First-principles data

| compound | space group | case | functional | remark | result |
|---|---|---|---|---|---|
| V6NiSi (vanadium nickel silicide) | #200 | - | PBE | - | net magnetic moment 0.23 μB/atom |
| Ba2ZrSnO6 (barium zirconium tin oxide) | #225 | - | optB88-vdW | - | volume 14.9 Å³/atom |
| Rb2Sn2O5 (rubidium tin oxide) | #123 | uniaxial strain ε = +1.2% along [100] | PBEsol | - | volume 16.5 Å³/atom |
| WSiC2 | P3m1 | -3% biaxial strain in the (0001) plane, other dimensions held | PBEsol | - | density of states within about 0.2 eV of the Fermi level 0.404 states/eV per atom |
| CdZrO3 (cadmium zirconium oxide) | #221 | - | MACE-MPA-0 (machine-learned potential) | - | shear modulus (Hill average) 45.05 GPa; Young's modulus (Hill average) 123.5 GPa; elastic constant C11 288.2 GPa; elastic constant C12 93.45 GPa; elastic constant C44 25.31 GPa; Poisson's ratio (Hill average) 0.370 |
| HfNbAlC (hafnium niobium aluminum carbide) | #156 | - | PBEsol | doubtful | energy relative to the P-3m1 order -8.744 meV/atom |
| AlB7N8 | #25 | pressure: 2 GPa | HSE06@PBE | - | computed smallest direct gap 3.926 eV |
| intermetallic FeCo2Pt4 | #166 | - | EAM (force field) | - | shear modulus (Hill average) 65.43 GPa; Young's modulus (Hill average) 179.5 GPa; elastic constant C11 351.9 GPa; elastic constant C12 196.8 GPa; elastic constant C13 167.5 GPa; elastic constant C33 336.8 GPa |
| ordered Sc0.5In0.5N | #166 | -2% biaxial strain parallel to (10-10) | PBE | - | energy relative to the unstrained cell 12.47 meV/atom; mean in-plane stress, positive in tension -8.236 GPa |
| PbHgSSe | #25 | - | PBEsol | - | longest distance from Pb to its first shell of neighbours 3.056 Å |
| GeZrO4 | P-4m2 | - | MACE-MPA-0 (machine-learned potential) | - | formation energy -2.42 eV/atom |
| AlZrCN | #123 | +0.75% biaxial strain parallel to (001) | PBEsol | - | strain normal to the (001) plane -0.520 % |
| AlSb (aluminum antimonide) | #205 | - | TPSS | - | energy relative to the zinc blende structure 96.48 meV/atom |
| Ba2ZrTiO6 (barium zirconium titanium oxide) | #123 | pressure: 4 GPa | MACE-MPA-0 (machine-learned potential) | - | volume 14.0 Å³/atom |
| ordered Cd0.5Zn0.5S | #115 | lattice fixed to that of CdZnSe2 | PBE | - | mean electron effective mass 0.11 m_e |
| ordered Sn0.5Ge0.5Se | - | isolated sheet, uniaxially strained by +2% along a shortest lattice vector | PBE | doubtful | electron affinity 3.68 eV |